Compound; Symmetry; System; Method; Remark; Result
non-crystalline SiO2 with 4.1 surface OH groups per square nanometer; -; "reaction O-H* + MoCl5 → O-MoCl4* + HCl at a full inhibitor layer of (tert-butyl)(dimethylamino)dimethylsilane (bound by SiMe2(tBu)(NMe2) + H* → SiC6H15* + C2H7N; 2.1 per nm²), cell footprint 1.45 nm², gas pressure set to 10 Pa"; transition-state theory on r²SCAN+rVV10; "not checked against measurements; one patch of a glass that a learned potential made; the slab has a lower form; with estimated vibrations"; "log₁₀ of the net reaction rate per surface site (s⁻¹) at 250 °C, side reactions ignored -7.4; log₁₀ of the net reaction rate per surface site (s⁻¹) at 400 °C, side reactions ignored -6.1; log₁₀ of the net reaction rate per surface site (s⁻¹) at 550 °C, side reactions ignored -5.2"
bare W(110); -; "MoCl5 adsorbed on a full inhibitor layer of aniline (bound by aniline → C6H6N* + ½ H2; 2.0 per nm²), 1.48 nm² cell"; optB88-vdW//r²SCAN+rVV10; not checked against measurements; molecular adsorption energy (negative if bound) -3.53 eV
HfO2 (amorphous, initially bare) after 2-for-1 substitution of Cl for O at 2.5 O sites per square nanometer; -; reaction O(surface) + 2 HCl(g) → 2 Cl(surface) + H2O(g), surface unit cell of 1.20 nm²; HSE06//r²SCAN+rVV10; "not checked against measurements; a rebuilt layer, which a real surface needn't reach; one patch of a glass that a learned potential made"; "average ΔE of reaction over the coverage range from zero to the present coverage -1.82 eV; mean ΔE_rxn from 0.8 nm⁻² up to this coverage -1.45 eV"
amorphous multicomponent oxide with In, Ga and Zn cations in a mole ratio of 2:1:1; -; 99 O atoms, quenched sample no. 3, free of defects; r²SCAN with semicore states; "such values missed their lab check; a learned potential made the glass"; "mean absolute C_Q(¹⁷O) (all sites) 3.56 MHz; average absolute ¹⁷O NQCC (C_Q) across the 45 sites bonded to 3 metal cations 4.63 MHz; average absolute ¹⁷O NQCC (C_Q) across the 54 sites bonded to 4 metal cations 2.68 MHz"
boron ingress at the (110) face of molybdenum; -; 1.8 B atoms/nm², from the lowest-energy site within 2.15 Å below the surface to the lowest-energy site at a depth of 2.15–4.3 Å; BEEF-vdW + harmonic transition-state theory on rescaled rev-vdW-DF2 geometries and vibrations; not checked against measurements; "log10 of the rate coefficient in 1/s at 200 °C -4.6; log10 of the rate coefficient in 1/s at 300 °C -1.5; log10 of the rate coefficient in 1/s at 400 °C 0.8"
CH2CH(O)CHC adsorbate on Ir(111); -; -; optB88-vdW//rev-vdW-DF2; the same calculation in rev-vdW-DF2 missed its lab check; E_f [CH4(g)/H2O(g)/H2(g) reference] 3.95 eV
diamond cubic Si; Fd-3m; C on Si's site next to interstitial Cu, net spin 1 μB at charge 0 and 0 μB at charge -1, in a metastable form at charge 0; HISS; "one charge is never the lowest (negative U); the pair isn't bound at some charges; one vibration describes it poorly; such values missed their lab check"; "S (q = 0, from the q = -1 geometry) 39; effective phonon energy at charge 0, 0/-1 configuration coordinate 9 meV; S (q = -1, from the q = 0 geometry) 36; effective phonon energy at charge -1, 0/-1 configuration coordinate 11 meV; PL FWHM (0 K, hole capture, initial charge -1) 0.09 eV"
Cp–SiH3 bond scission in adsorbed cyclo[CH(SiH3)CHCHCHCH] on Ni-terminated δ-Ni2Si(100) (both fragments adsorbed, axes b < a < c); -; -; rev-vdW-DF2; "this method missed its lab check; it probably has a faster way to split"; "intrinsic activation energy of the surface step, from the adsorbed reactant 1.24 eV; energy of the activated complex relative to the reactant in the gas phase -1.84 eV"
gas-phase dissociation RuCpCl(CO)2 → RuCl(CO)2 + Cp; -; -; ωB97M-V//ωB97X-D3(BJ); not checked against measurements; BDE(0 K) 3.50 eV
amorphous InGaZnO4 (cooled at 3 K/ps); -; Ga atom (bonded to 4 O at 1.84 to 1.88 Å), defect-free, quenched sample 3; r²SCAN with semicore states; "such values missed their lab check; a learned potential made the glass"; ⁷¹Ga NMR quadrupolar coupling parameter C_Q 8.1 MHz
gaseous InF(OH); -; name: fluoro(hydroxo)indium; CCSD(T)//ωB97X-D3(BJ); not checked against measurements; "vertical ionisation energy (VIE) 9.24 eV; adiabatic ionization energy (AIE) 8.33 eV; VEA 2.38 eV; adiabatic electron affinity (EA_a) 2.85 eV; vertical detachment energy (VDE) of the anion 3.23 eV"
dissociation of adsorbed CH2C into adsorbed CHC and H on the Al/Rh-terminated RhAl(110) surface; -; -; rev-vdW-DF2; this method missed its lab check; intrinsic activation energy of the surface step, from the adsorbed reactant 0.96 eV
monoclinic P21/c phase of HfO2 with 6.25 cat.% Al, a compensating O-vacancy site fraction of 1.56% and an uncompensated one of 1.56%; -; unstressed, disorder represented by a single Hf30Al2O62 quasirandom cell; r²SCAN+rVV10; -; "beta angle of the monoclinic unit cell 99.2 deg; cell volume divided by the number of cation sites 33.94 Å3"
CuAl2; I4/mcm; H trapped at a vacancy of Cu, H next to 2 Al, including the vacancy's formation, H taken from H2 gas, removed Cu referred to the pure element; RPBE on rescaled r²SCAN geometries; "not checked against measurements; a site further from the vacancy may bind it more"; "energy of solution ΔE_sol (ZPE not included) 1.53 eV; E_sol incl. r2SCAN ZPE 1.58 eV"
bilayer-stepped 4H-SiC(0001):H surface; -; reaction NH2(g) + H* → NH3(g) (abstraction by a radical) at a surface C atom at a step's edge, surface cell area 2.62 nm²; ωB97M-V//r²SCAN+rVV10 with a CCSD(T) cluster correction; not checked against measurements; "precursor-state adsorption energy before reaction (negative = bound) -0.23 eV; net reaction energy including product desorption, from separated reactants to separated products -0.29 eV; energy change from separated reactants to products still adsorbed on the surface -0.55 eV; desorption energy of the gaseous product 0.26 eV"
non-crystalline Al2O3 with 7.2 surface OH groups per square nanometer; -; "reaction [C4H4N]* + MoCl5 → Cl* + [C4H4N]MoCl4 at a full inhibitor layer of pyrrole (bound by pyrrole + OH* → C4H4N* + H2O; 2.7 per nm²), less one molecule per cell,, cell footprint 1.11 nm², gas pressure set to 10 Pa"; transition-state theory on HSE06-D3(BJ)//r²SCAN+rVV10; "not checked against measurements; from a constrained structure, not a true saddle; one patch of a glass that a learned potential made; the slab has a lower form; with estimated vibrations"; lg of the reactive collision probability at the surface at 400 °C 0.0
gas-phase oxidative addition Ru(C2H5)Cp(CO) + NH3 → RuH(C2H5)(NH2)Cp(CO); -; -; ωB97X-D3(BJ); -; "Hirshfeld partial charge on the Ru atom of the first reactant 0.29 e; length of the nitrogen–hydrogen bond that reacts in the second reactant 1.01 Å; MBO of the reacting N–H bond in reactant 2 1.00; Hirshfeld charge of the nitrogen atom in the second reactant -0.33 e"
gas-phase reaction TiMe4 + H2S → TiMe3(SH) + CH4; -; -; CCSD(T)//PBE0-D3(BJ); not checked against measurements; reaction enthalpy change, ΔH_rxn (298 K) -136.8 kJ mol⁻¹
(CH3)3CNH2 adsorbed on N/Ti-terminated TiN(100); -; -; optB88-vdW//rev-vdW-DF2; the same calculation in rev-vdW-DF2 missed its lab check on binding energies; "harmonic ΔG_ads at 200 °C, 10 Pa 0.12 eV; harmonic ΔG_ads at 300 °C, 10 Pa 0.38 eV; harmonic ΔG_ads at 400 °C, 10 Pa 0.64 eV"
amorphous ternary oxide containing gallium and zinc in a mole ratio of 1 to 2; -; "Ga atom (bonded to 4 O; to 5 O without the defect; 2.59 Å from the defect) at interstitial H (charge -1; as a hydroxyl; nearest metals Zn at 2.3 Å, Zn at 2.4 Å, Ga at 2.6 Å, Ga at 2.6 Å and Ga at 2.9 Å)"; DFT-r2SCAN; "such values missed their lab check; a learned potential made the glass; metals trap two of the electrons, and in HSE06 such forms are almost never as stable as charge +1"; "⁷¹Ga NMR quadrupolar coupling parameter C_Q -12.8 MHz; electric-field-gradient (EFG) asymmetry η 0.62"
In2O3 in the amorphous phase; -; "O atom (bonded to 4 In; 3.42 Å from the defect) at an O vacancy holding one H (charge -1; as H on metal; the missing O was bonded to 3 In; nearest metals In at 1.8 Å, In at 1.9 Å, In at 2.2 Å, In at 3.5 Å and In at 3.5 Å)"; HSE06 on r²SCAN geometries; "such values missed their lab check; a learned potential made the glass; it may ionize in a larger cell; metals trap two of the electrons, and in HSE06 such forms are almost never as stable as charge +1"; C_Q (e²qQ/h) of ¹⁷O 1.54 MHz
rock-salt magnesium oxide; -; F at an interstitial site (F_i); r²SCAN with HSE06 band edges; "a lower state may be missing; a further charge may be stable"; lower limit of the stable charge states -1 e
N-doped monoclinic HfO2 (P21/c) with N on 9.38% of anion sites and charge-compensating vacancies on 4.69% of O sites; -; unstrained Hf32O55N6 supercell; DFT-r2SCAN; -; "mean strain-clamped static permittivity, electronic plus ionic 18.7; minimum principal value of the static relative permittivity tensor at fixed strain 16.6; middle eigenvalue of the static dielectric tensor at fixed strain 19.2; largest principal static dielectric constant at fixed strain 20.2"
LiNbO3-type lithium tantalate; -; Mg incorporated on the Ta sublattice (Mg_Ta); DD-RSH-CAM; this charge state isn't settled; "shortest Mg–O separation, defect charge +3 1.88 Å; Δr(Mg) from the lattice site, q = +3 0.48 Å; shortest Mg–O separation, defect charge +1 1.88 Å; Δr(Mg) from the lattice site, q = +1 0.54 Å; shortest Mg–O separation, defect charge 0 1.90 Å; Δr(Mg) from the lattice site, q = 0 0.45 Å"